DFT results

Task: estimate the r²SCAN+rVV10 result for AuSb3 (Cmmm).
Answer: interband part of Im ε(ω) at a photon energy of 3 eV 4.6 and interband part of Im ε(ω) at a photon energy of 5 eV 2.6

Q: What does r²SCAN give for BiCoS2 (R-3m, #166)?
A: The interband part of Im ε(ω) at a photon energy of 3 eV is 12 and the interband part of Im ε(ω) at a photon energy of 5 eV is 5.4.

Q: What does r²SCAN+rVV10 give for NbTe8Zr3 (R-3m, #166)?
A: The interband part of Im ε(ω) at a photon energy of 3 eV is 6.1 and the interband part of Im ε(ω) at a photon energy of 5 eV is 9.2.

Q: What does r²SCAN give for Al2ScY4 (R-3m, #166)?
A: The interband part of Im ε(ω) at a photon energy of 0.5 eV is 51, the interband part of Im ε(ω) at a photon energy of 0.75 eV is 30, the interband part of Im ε(ω) at a photon energy of 1 eV is 26, the interband part of Im ε(ω) at a photon energy of 1.25 eV is 26, the interband part of Im ε(ω) at a photon energy of 1.5 eV is 24 and the interband part of Im ε(ω) at a photon energy of 2 eV is 15.